Formula, Symmetry, System, Theory, Remark, Result
WMo2CrN4, P3m1, -1.5% biaxial strain in the (0001) plane, LDA (VWN), doubtful, calculated band gap 0.0 eV
CuGaSiO4, I212121, at 3 GPa, r2SCAN meta-GGA, -, average electron effective mass 0.50 m_0
Ni9GaAl2, P4/mmm, +2% uniaxial strain along [100], DFT-LDA, -, c-axis lattice parameter 10.38 Å; D_calc 8.478 g/cm³; average nearest-neighbor distance 2.446 Å; shortest Ga nearest-neighbour distance 2.448 Å; first-shell Ga bond distance (max.) 2.484 Å; avg. transverse strain εT -0.778 %
S1 Se5 Zn6, "R3, No. 146", -, DFT (PBEsol), -, hole conductivity effective mass (directional harmonic mean) 0.290 m_0; Voigt–Reuss–Hill shear modulus 29.03 GPa; VRH-averaged elastic modulus E 76.06 GPa; C11 107.7 GPa; C12 50.94 GPa
CsLi2Sb, Fm-3m, -, DFT (PBEsol), -, average electron effective mass 0.38 m_0
infinite-layer CaCuO2, -, -, PET-OMat-S (machine-learned potential), -, C44 35.44 GPa; Poisson's ratio (Voigt–Reuss–Hill average) 0.282; longitudinal wave velocity of the polycrystalline aggregate 6.683 km s⁻¹; transverse acoustic velocity vT in polycrystalline form 3.683 km s⁻¹; Debye temperature ΘD from the average sound velocity 533.5 K
SrCaTi2O6, I-42m, +0.8% biaxial strain in the (001) plane, DFT (PBEsol), doubtful, average electron effective mass 0.78 m_0
C3 Sn1, "P-4m2, No. 115", -, PET-OMAD-S+D3(BJ) (machine-learned potential), -, volume 10 Å^3/atom